Simulation summary

HSE06 predicts that a 2D sheet of GeSb2STe3 [R3m, #160] (1 monolayer) (remark: doubtful) has a valence band maximum below the vacuum level of 4.7 eV.
PBE gives CdZn2Se3 (0 1 0) [Imm2, #44] (12.5 Å thin film) an average nearest-neighbor distance of 2.483 angstrom, a film thickness (nucleus to nucleus) of 10.98 angstrom and a shortest nearest-neighbor distance of 2.429 angstrom.